Calculations on the reaction Ir(cod)(Cp)* → Ir(Cp)* + cod* on Ir(211) precovered with 1.6 (Cp) per nm² (1.82 nm² cell, cod: 1,5-cyclooctadiene) with harmonic transition-state theory on r²SCAN+rVV10//rev-vdW-DF2 (remark: the same calculation in rev-vdW-DF2 missed its lab check on clean surfaces' barriers; the barrier may be far too high, as the path may not begin at the reactant's lowest pose; the path may rise further; any barrier to entering the layer is left out; only an estimate, as no saddle converged; may be too fast, as any rise to the separated fragments isn't counted) yield a log₁₀ of the reaction probability per gas-surface collision at 300 °C, without blocking by the layer of 0.0.

With harmonic transition-state theory on r²SCAN+rVV10//rev-vdW-DF2, we obtain for the reaction Mo(N(CH3)2)4* → Mo(N(CH3)2)3* + N(CH3)2* on Mo(321) precovered with 10.8 O per nm² (1.67 nm² cell) (remark: the same calculation in rev-vdW-DF2 missed its lab check on clean surfaces' barriers; the barrier may be far too high, as the path may not begin at the reactant's lowest pose; the layer rearranges into a higher form than its reference, and a lower one may exist; may be too fast, as any rise to the separated fragments isn't counted) a log₁₀ of the reaction probability per gas-surface collision at 300 °C, without blocking by the layer of 0.0.

With harmonic transition-state theory on RPBE//rev-vdW-DF2, we obtain for H loss from SiH4* to give SiH3* and H* on the Si-terminated (112) facet of tetragonal-phase MoSi2 already carrying 16.9 F adatoms per nm² (1.24 nm² cell) (remark: the layer has a lower arrangement that the search missed; the surface itself rearranges; the layer rearranges into a higher form than its reference, and a lower one may exist; may include a further rebuilding of the surface) a log₁₀ of the reaction probability per gas-surface collision at 300 °C, without blocking by the layer of -24.9.

Calculations on the reaction HCOOH* → CHOH* + O* on Ru(10-15) precovered with 1.2 DMPD per nm² (1.69 nm² cell, dmpd: 2,4-dimethylpentadienyl) with harmonic transition-state theory on rev-vdW-DF2 (remark: this method missed its lab check on clean surfaces' barriers; any barrier to entering the layer is left out) yield a log₁₀ of the reaction probability per gas-surface collision at 300 °C, without blocking by the layer of -0.5.

With harmonic transition-state theory on RPBE//rev-vdW-DF2, we obtain for the reaction Rh(acac)(cod)* → Rh(cod)* + acac* on Rh(111) precovered with 10.2 Si per nm² (1.57 nm² cell, acac: acetylacetonate, cod: 1,5-cyclooctadiene) (remark: only an estimate, as no saddle converged; may be too fast, as any rise to the separated fragments isn't counted) a log10 of the fraction of gas-phase collisions with the surface that lead to reaction at 300 °C of 0.0.